Calculated properties

- bare Ru(0001) versus amorphous Si2N2O with 1.7 NH2, 3.4 OH and 3.4 NH per nm², initial uptake of (1-ethyl-1,4-cyclohexadiene)(ethylbenzene)ruthenium with no inhibitor, precursor gas at 10 Pa: transition-state theory on r²SCAN+rVV10 (no better than guessing on published processes) (remark: this method missed its lab check on sticking probabilities; first steps on ideal surfaces, not a film's selectivity; one patch of a glass that a learned potential made; the limits are for a further step that takes 1 s or no time; the slab has a lower form; this approach missed its lab check on selectivity; uptake on Ru(0001) may be too high; uptake on Si2N2O may be too low) lower limit of log_10[R_uptake(Ru(0001))/R_uptake(Si2N2O)] at 150 °C 13.5, lower limit of log_10[R_uptake(Ru(0001))/R_uptake(Si2N2O)] at 250 °C 12.3, lower limit of log_10[R_uptake(Ru(0001))/R_uptake(Si2N2O)] at 350 °C 11.4, upper limit of log10 of the uptake rate on Ru(0001) over that on Si2N2O at 150 °C 15.8, upper limit of log10 of the uptake rate on Ru(0001) over that on Si2N2O at 250 °C 16.6, upper limit of log10 of the uptake rate on Ru(0001) over that on Si2N2O at 350 °C 17.2